Task: estimate the r²SCAN result for the (001) surface plane of Rh₆Mg₅Y (space group Cmmm, orthorhombic) (terminated by 3 Mg, with 3 Rh beneath and, on the other side, terminated by 3 Rh, with YMg₂ beneath).
Answer: average surface energy of the two slab faces 1.82 J/m^2 and isotropic part of the mean tensile surface stress 0.4 N/m